compound; case; method; remark; energy of the transition state relative to the gas-phase reactant [eV]
HCHO* → HCO* + H* on Mo(110) precovered with 10.7 F/nm²; in-plane cell area 1.12 nm²; rev-vdW-DF2; "this method missed its lab check on clean surfaces' barriers; the layer has a lower arrangement that the search missed; the layer rearranges into a higher form than its reference, and a lower one may exist; any barrier to entering the layer is left out"; -1.62
Ru(trimethylenemethane)(CO)₃* → Ru(CO)₃* + trimethylenemethane* on Ru(101̄5) precovered with 8.9 O per nm²; 1.69 nm² cell, tmm: trimethylenemethane; RPBE//rev-vdW-DF2; "the layer has a lower arrangement that the search missed; the layer rearranges into a higher form than its reference, and a lower one may exist; the search may have missed a lower arrangement of the layer"; 0.87
reaction Ir(EtCp)(chd)* → Ir(cyclo[CH2CHCHCHCHCH])(EtCp)* + H* on Ir(111) precovered with 3.7 NH per nm²; 1.61 nm² cell, chd: 1,3-cyclohexadiene; rev-vdW-DF2; "this method missed its lab check on clean surfaces' barriers; the layer has a lower arrangement that the search missed; the search may have missed a lower arrangement of the layer; any barrier to entering the layer is left out"; 0.04
Al(CH₃)₃* → Al(CH₃)₂* + CH₃* on Rh(211) precovered with 5.6 Cl atoms/nm²; in-plane cell area 1.07 nm²; RPBE//rev-vdW-DF2; "the saddle has no imaginary mode on a rigid slab; the layer rearranges into a higher form than its reference, and a lower one may exist"; 0.40